Computed values

- Rh3PtAl4 [P4/mmm]: MACE-MPA-0 (machine-learned potential) (remark: doubtful: the cell is unstable against strain in DFT) elastic constant C44 98.12 GPa, Poisson's ratio (Hill average) 0.349, longitudinal speed of sound in a polycrystal 5.537 km/s, transverse speed of sound in a polycrystal 2.666 km/s, elastic Debye temperature 372.1 K